Computed values

Within r2SCAN, an O atom (bonded to 1 In, 1 Ga and 2 Zn; 2.90 Å from the defect) (the lower in shift of 2 such) at interstitial H (charge -1; as H on metal; nearest metals Zn at 1.7 Å, Zn at 1.7 Å, Zn at 2.6 Å, Zn at 2.8 Å and Zn at 3.3 Å) in InGaZnO4 in the amorphous state (remark: not checked against measurements; a learned potential made the glass; usually not the lowest form at this charge; includes a lasting rearrangement of the glass; without the cell's charged background, about 0.2 eV higher per unit of positive charge; with the core hole its sign may differ) is found to have an O 1s binding energy shift without final-state effects, relative to the O average in the defect-free film of 0.00 eV and a change in the atom's initial-state O 1s binding energy on introducing the defect of 0.17 eV.